Computed values

[r²SCAN+rVV10//rev-vdW-DF2] SiF adsorbed on Ir(100), A = 1.19 nm² (remark: at best metastable in rev-vdW-DF2; a forced packing, past saturation): coverage-dependent average formation energy per adsorbate, θ = 14.3 nm⁻², relative to HF, SiH4 and H2 in the gas phase = -2.90 eV
[HSE] anatase (titanium dioxide), complex of fluorine on the oxygen site and nitrogen on the oxygen site, charge +1, spin 1/2, about Cs symmetry, nucleus: O with 3 Ti at 1.91 to 2.00 Å, 2.79 Å from the atom with the most spin, mean of 2 alike (remark: this charge is never the stable one): ¹⁷O HFC principal value Aii (lowest in magnitude) = -4.08 MHz, principal component of A(¹⁷O) with the second-largest magnitude = -4.23 MHz, oxygen-17 hyperfine interaction tensor eigenvalue farthest from zero = -19.6 MHz, core-polarization contribution to the ¹⁷O isotropic hyperfine coupling constant = 4.25 MHz
[B3LYP-D4/C-PCM] first intermediate in the aqueous cleavage of the Sn-O bond of SnF3-OSi(OH)3 (a cluster model of a silicate of Sn) by F⁻, 3 further explicit waters, etchant at 1 mol/L, a path on which the metal first binds the new group; at this point: with the bond whole and a new group other than water on the metal: Sn–O(leaving group) distance = 2.004 angstrom
[r²SCAN+rVV10 with HSE06 band edges] Al4Sb3As in P-43m, interstitial Ru, an ordered alloy, with the pure elements as reservoirs (remark: a lower state may be missing; not checked against measurements): formation energy ΔEf with the Fermi level at the center of the bandgap = 1.82 eV, energetically most favorable charge state, Fermi level halfway between VBM and CBM = 1 e
[HSE] β-gallium oxide, complex of an oxygen vacancy and an oxygen vacancy, charge +1, spin 1/2, on the O site with 3 Ga at a mean 1.91 Å and the O site with 3 Ga at a mean 1.87 Å, about C1 symmetry, nucleus: O with 4 Ga at 1.91 to 2.08 Å, 4.23 Å from the atom with the most spin (remark: this charge is never the stable one): isotropic ¹⁷O hyperfine constant A_iso = -37.6 MHz, A_dip(¹⁷O) (A∥ = A_iso + 2A_dip) = -3.66 MHz, ¹⁷O nuclear quadrupole coupling e²Qq/h = -2.64 MHz, η_EFG = 0.69, Voronoi spin population of the atom = 0.028 electrons, Ns↑ − Ns↓ in the atom's PAW sphere = 0.004 electrons
[r²SCAN+rVV10 + harmonic transition-state theory on rescaled r²SCAN geometries and vibrations] Pd2Si (palladium silicide) in P-62m, migration of the helium interstitial, highest value over in-plane directions of (001), 1 bar of He, hypothetical dilute solution without any compound forming (remark: not checked against measurements): log10 P (permeability in atoms/m/s, T = 100 °C) = -39.6, log10 P (permeability in atoms/m/s, T = 400 °C) = -14.9, log10 P (permeability in atoms/m/s, T = 800 °C) = -3.4
[RPBE on r²SCAN geometries] Ni2Si in Pnma, K migration by the vacancy mechanism, on Ni's site, paired with a vacancy of Ni, axes b < a < c (remark: not checked against measurements; an upper bound; activation energies built on it missed their lab check): migration energy along [010] = 1.63 eV, upper limit on the migration energy for diffusion in all three dimensions = 1.69 eV, peak energy of the highest impurity–vacancy exchange step, measured from the most strongly bound impurity–vacancy pair = 1.56 eV
[PBEsol ΔSCF on r²SCAN+rVV10 geometries] (0001) surface of AlN with three fluorine atoms for every four outermost aluminum atoms, surface Al atom (bonded to 3 N, and to C of the adsorbate; 1.7 Å below the adsorbate-free surface's top heavy atom; Al-N 1.90 to 1.91 Å, Al-adsorbate C 2.08 Å) beside intact adsorbed GaMe3, areal coverage of 1.00 per square nanometer (remark: its lab check passed, but had no case like this; the slab has an unscreened polarization field; the slab's own field lowers the top's lines by roughly 0.55 eV against the substrate's; its calibration, in a metal, may not carry over; at best metastable, as a reacted form is lower; a bond of the surface opens): binding energy Eb of the aluminum 2p3/2 level with respect to the vacuum level of the surface without adsorbates (calibrated to one measured line) = 79.74 eV
[HSE06 on r²SCAN geometries] amorphous In-Ga-Zn oxide (In:Ga:Zn = 1:4:1), O atom (bonded to 1 In, 1 Ga and 1 Zn; 3.75 Å from the defect) at an O vacancy (charge 0; the missing O was bonded to 1 Ga and 2 Zn; nearest metals Zn at 1.5 Å, Ga at 1.7 Å, Zn at 1.9 Å, Ga at 3.2 Å and In at 3.6 Å) (remark: such values missed their lab check; a learned potential made the glass; includes a lasting rearrangement of the glass): ¹⁷O quadrupolar coupling constant C_Q = 5.42 MHz
[HSE06 on r²SCAN geometries] amorphous InGaZnO_x (In/Ga/Zn molar ratio 1/1/2), O atom (of those within 4 Å) whose 1s level changes most at an O vacancy holding one H (charge -1; with two electrons trapped on metals) (remark: such values missed their lab check; a learned potential made the glass; most sites may ionize in a larger cell; some sites include a lasting rearrangement of the glass; most sites are probably less stable than at charge +1): mean absolute nuclear quadrupole coupling constant C_Q of oxygen-17 across 29 sites = 3.69 MHz, minimum magnitude of the ¹⁷O quadrupolar coupling constant C_Q over 29 sites = 1.21 MHz, max abs(C_Q) of ¹⁷O over 29 sites = 5.60 MHz, 1σ spread in the magnitude of C_Q(¹⁷O) across 29 sites = 1.29 MHz, absolute value of C_Q(¹⁷O), averaged over the 3 sites with 1 Ga + 2 Zn coordination = 4.05 MHz, absolute value of C_Q(¹⁷O), averaged over the 3 sites with 1 Ga + 3 Zn coordination = 2.85 MHz
[transition-state theory with Eckart tunneling on PBE0-D3(BJ)//ωB97X-D3(BJ)] the gas-phase oxidative addition Ru(C2H5)Cp(CO) + HBr → RuH(C2H5)CpBr(CO) (remark: the same calculation in ωB97M-V missed its lab check on rates; may be far slower at low pressure): log10 of the high-pressure-limit rate constant (cm³ molecule⁻¹ s⁻¹) at 100 °C = -16.5, log10 of the high-pressure-limit rate constant (cm³ molecule⁻¹ s⁻¹) at 200 °C = -15.7, log10 of the high-pressure-limit rate constant (cm³ molecule⁻¹ s⁻¹) at 300 °C = -15.1, log10 of the high-pressure-limit rate constant (cm³ molecule⁻¹ s⁻¹) at 400 °C = -14.7
[HSE] monoclinic HfO2 in P21/c, Nb on Hf's site next to Sc on Hf's site, in its lowest form at each charge (remark: the supercell may bias an open shell's anisotropy; not checked against measurements): minimum principal component of the elastic dipole tensor, charge state -1, Fermi level at the valence band maximum (positive for expansion) = -4.3 eV, middle principal elastic dipole moment at charge -1, Fermi level at VBM (sign convention: positive expands the crystal) = -2.8 eV, largest elastic dipole eigenvalue at charge -1, Fermi energy at the valence-band maximum (positive if the lattice expands) = 1.4 eV
[r²SCAN+rVV10] Rh(100) surface carrying 0.9 adsorbed hydrogen atoms per nm², with no termination before adsorption, reaction H(g) → H(surface), cell area 1.15 nm² (remark: this method missed its lab check; its electronic state is in doubt): mean energy of reaction for building up this coverage from zero = -2.98 eV
[r²SCAN+rVV10] fluorinated rutile SnO2(110) surface with F coverage of 9.3 nm⁻², reaction Sn(NMe3)* + 4 F* → Sn vacancy + SnF4(NMe3)(g) at a top Sn atom (originally bonded to 5 O and 1 F), cell area 1.29 nm² (remark: not checked against measurements; a state may be metastable; sensitive to the slab's thickness): energy cost of releasing the etch product from the surface into the gas phase = 4.78 eV
[r²SCAN+rVV10//rev-vdW-DF2] Si2H6 adsorbed on Si-terminated CoSi2(111) precovered with 9.9 Cl per nm², A = 1.12 nm² (remark: the same calculation in rev-vdW-DF2 missed its lab check on clean surfaces; the surface itself rearranges; the layer has a lower arrangement that the search missed; may include a further rebuilding of the surface): adsorption energy ΔE_ads (exothermic negative) = -0.27 eV, change in adsorbate binding energy from the clean surface (positive = weakened, negative = strengthened) = 0.07 eV
[HSE06 on r²SCAN geometries] amorphous In-Ga oxide (In:Ga = 3:1), O atom (bonded to 4 In; 2.51 Å from the defect) at an O vacancy with one H 2.3 Å away (charge -1; as H on metal; the missing O was bonded to 3 In; the metals nearest to the vacant site are In at 1.3 Å, In at 2.0 Å, In at 2.5 Å, In at 3.7 Å and In at 3.8 Å) (remark: such values missed their lab check; a learned potential made the glass; the structure isn't a minimum in HSE06; it may ionize in a larger cell; metals trap two of the electrons, and in HSE06 such forms are almost never as stable as charge +1; the sign means little, as η is near 1): ¹⁷O quadrupolar coupling constant C_Q = -2.84 MHz